Computed values

Compound; Space group; System; Functional; Remark; Result
SnTi2Zn; I4/mmm, #139; -; DFT (LDA); -; volume 16.1 Å³ per atom
AlB2GaInN5; Cm, #8; -2.4% biaxial strain in the (001) plane, other dimensions held; DFT-PBEsol; without LO-TO splitting; highest zone-center phonon 1051 cm⁻¹
AlHSe; P1, #1; -; GW (G₀W₀@HSE06); -; calculated smallest direct gap 4.371 eV
Ag3P11; Cm, #8; -; DFT (LDA); doubtful: it includes the strain energy of another functional's geometry; formation energy -0.02 eV per atom